Q: What does r2SCAN+rVV10 give for the reaction TiCl2* → TiCl* + Cl* (further dissociation; following TiCl4 → TiCl3* + Cl* and then TiCl3* → TiCl2* + Cl*; the grafted Ti is bonded to four Co of the surface) on bare Co(0001) (0.84 nm² cell)?
A: The transition-state Bader charge of the reacting Ti atom is 1.45 e and the transition-state Bader charge of the reacting Cl atom is -0.58 e.